First-principles data

Bi3FeMo2O12 (space group C2/c) / r2SCAN+U / hole mass (at 11° from c) 3.1 m_e / hole mass (at 11° from the normal to the bc plane) 6.2 m_e / hole mass (along b) 10 m_e
monoclinic C4H12ORe (space group C2/c) / r2SCAN+rVV10 / hole mass (at 8° from the normal to the ab plane) 13 m_e / hole mass (along b) 33 m_e
antiferrodistortive STO / r2SCAN / hole mass (in the ab plane) 2.4 m_e / hole mass (along c) 1.2 m_e
tetragonal CaCsI2Br (space group P4/mmm) / r2SCAN+rVV10 / hole mass (in the ab plane) 0.82 m_e / hole mass (along c) 40 m_e
monoclinic C5H11NO2S (space group C2/c) / r2SCAN+rVV10 / hole mass (along b) 1.9 m_e / hole mass (along c) 17 m_e
monoclinic PuK2SbS4 (space group P2/m) / r2SCAN+rVV10 / hole mass (along b) 1.8 m_e / hole mass (at 2° from a) 38 m_e
monoclinic NpGa2PbBr8 (space group P2/m) / r2SCAN+rVV10 / hole mass (at 3° from the normal to the ab plane) 0.90 m_e / hole mass (along b) 2.6 m_e / hole mass (at 3° from a) 2.8 m_e
orthorhombic UPa2NaO8 (space group F222) / r2SCAN / hole mass (along b) 12 m_e / hole mass (along a) 22 m_e
monoclinic VSn2F8 (space group C2/m) / r2SCAN+U+rVV10 / hole mass (along b) 2.6 m_e / hole mass (at 29° from [101]) 2.9 m_e / hole mass (at 18° from [10−1]) 10 m_e
EuAg2GeSe4 (space group I222) / r2SCAN+rVV10 / hole mass (along a) 0.95 m_e / hole mass (along b) 1.1 m_e / hole mass (along c) 2.5 m_e
monoclinic C16H14CuO6 (space group P2_1/c) / r2SCAN+rVV10 / hole mass (along c) 6.8 m_e / hole mass (along b) 22 m_e
orthorhombic CaAgLiCl4 (space group Imma) / r2SCAN / hole mass (along c) 2.2 m_e / hole mass (along a) 4.1 m_e / hole mass (along b) 4.5 m_e
orthorhombic NpCuKS3 (space group Cmcm) / r2SCAN / hole mass (along a) 2.1 m_e / hole mass (along c) 2.2 m_e / hole mass (along b) 12 m_e
rhombohedral CoZnBi2O6 (space group R3) / r2SCAN+U / hole mass (in the ab plane) 8.1 m_e / hole mass (along c) 6.6 m_e
monoclinic PuULi2Br8 (space group P2/m) / r2SCAN+U / hole mass (along b) 25 m_e
Ga23O27N5 (space group P1) / r2SCAN / hole mass (along b) 0.36 m_e / hole mass (at 4° from the normal to the bc plane) 17 m_e